{"compound": "Pr5Si3N9", "space_group": "Cmce", "method": "DFT-r2SCAN", "electron effective mass m_e* along the b direction [m_0]": 0.84, "electron effective mass along c [m_0]": 1.7, "effective electron mass in the a direction [m_0]": 5.7}
{"compound": "AgAlGeSe4", "space_group": "I-4", "method": "r2SCAN+rVV10", "ab-plane effective electron mass [m_0]": 0.66, "electron effective mass along c [m_0]": 1.2}
{"compound": "Cl8In2Mn3", "space_group": "C2/m", "method": "r2SCAN+U+rVV10", "electron effective mass perpendicular to the ab plane [m_0]": 4.2, "electron effective mass m_e* along the b direction [m_0]": 5.0, "effective electron mass in the a direction [m_0]": 5.6}
{"compound": "AlH2O10P3", "space_group": "P21/c", "method": "DFT-r2SCAN", "conduction-band effective mass at 13° from the c axis [m_0]": 0.50, "electron effective mass m_e* along the b direction [m_0]": 0.54, "m_e* at 13° from the (100) plane normal [m_0]": 0.55}